Simulation summary

When AuRh2CoSc4 in R-3m is calculated with r2SCAN meta-GGA, the EFG tensor eigenvalue Vzz for Au is -1.50 ×10²¹ V/m², the Au-site field-gradient asymmetry parameter is 0.00, the absolute value of the nuclear quadrupole coupling constant of gold is 19.8 MHz and the highest NQR transition frequency for Au is 9.89 MHz.
When Ga2BaSe4 in I422 is calculated with r2SCAN+rVV10, the root mean square atomic displacement (Ba, ∥ c, 298 K) is 0.139 Å, the root mean square atomic displacement (Ba, ⊥ c, 298 K) is 0.107 Å, the root mean square atomic displacement (Ga, ∥ c, 298 K) is 0.092 Å, the root mean square atomic displacement (Ga, ⊥ c, 298 K) is 0.119 Å, the root mean square atomic displacement (Se, ∥ c, 298 K) is 0.109 Å and the root mean square atomic displacement (Se, ⊥ c, 298 K) is 0.116 Å.
When TaBa2O4 in C2/m is calculated with r2SCAN+rVV10, the mean atomic volume is 21.3 Å³ per atom.
We ran r2SCAN shifted to the HSE06 gap on Sr3C3H2 in Cmcm and found that its α at 589 nm (direct transitions only) is 2.7 per μm.
We ran r2SCAN meta-GGA on InIrMg2Ba in P4/mmm and found that its EFG tensor eigenvalue Vzz for Ir is -7.29 ×10²¹ V/m², its Ir-site field-gradient asymmetry parameter is 0.00, its absolute value of the nuclear quadrupole coupling constant of iridium is 144 MHz and its highest NQR transition frequency for Ir is 71.9 MHz.
When the point defect Nb_Zr in ordered PbZr0.8Ti0.2O3 in Cm (2a site, fractional coordinates 0.45, 0, 0.32, growth limit where the defect forms most readily) is calculated with r2SCAN with HSE06 band edges (remark: further charges may be stable), the formation energy E_f of the defect with charge +1 for a Fermi level at the top of the valence band is -2.55 eV.
When interstitial K in beta-K2CO3 in C2/c is calculated with r2SCAN with HSE06 band edges (remark: further charges may be stable), the trap depth Ec − Et (+1/0) is 0.86 eV.
We ran r2SCAN+rVV10 on Hf (10-11) [P6_3/mmc]/GeO2 (10-10) [P3_121] and found that its shortest nearest-neighbor distance across the interface is 1.98 Å and its interface dipole (ID) is -0.96 eV.
When BiSrTeO6 in P-31c is calculated with r2SCAN meta-GGA, the enthalpy of formation is -1.62 eV atom⁻¹.
We ran r2SCAN meta-GGA on the Mössbauer signal from 193Ir nuclei in Au2Ir2Sc5 in Cmce and found that its quadrupolar splitting for Ir is -2.54 mm/s, its EFG tensor eigenvalue Vzz for Ir is -15.1 ×10²¹ V/m² and its Ir-site field-gradient asymmetry parameter is 0.74.
When the 193Ir Mössbauer spectrum of Y3IrPtIn3 in P-6 is calculated with r2SCAN meta-GGA, the quadrupolar splitting for Ir is 5.14 mm/s, the EFG tensor eigenvalue Vzz for Ir is 33.3 ×10²¹ V/m² and the Ir-site field-gradient asymmetry parameter is 0.00.
When the point defect Sn_Mg in magnesium tin nitride in I-42d (chemical potential limit: equilibrium with host decomposition phases) is calculated with r2SCAN with HSE06 band edges (remark: further charges may be stable), the formation energy E_f of the defect with charge +1 for a Fermi level at the top of the valence band is -0.60 eV.
We ran r2SCAN meta-GGA on Ag2Ca2Ba in I4/mmm and found that its DOS at EF is 0.50 per eV per atom.
We ran r2SCAN+rVV10 shifted to the HSE06 gap on Pb3Po2I2 in C2/m and found that its α at 589 nm (direct transitions only) is 33 per μm and its ideal solar conversion efficiency of a 0.5 micron thick PV cell without phonon-assisted absorption is 27.5 %.
We ran HSE06 + SOC on hole transport in zinc(II) sulfide in P3m1 and found that its highest power factor normalised by the relaxation time at 300 K is 9.3 ×10¹⁰ W/(m K² s), its highest power factor normalised by the relaxation time at 600 K is 27 ×10¹⁰ W/(m K² s) and its highest power factor normalised by the relaxation time at 900 K is 48 ×10¹⁰ W/(m K² s).
When HfAg2F7 in C2/c is calculated with r2SCAN shifted to the HSE06 gap, the α at 589 nm (direct transitions only) is 7.5 per μm and the ideal solar conversion efficiency of a 0.5 micron thick PV cell without phonon-assisted absorption is 19.3 %.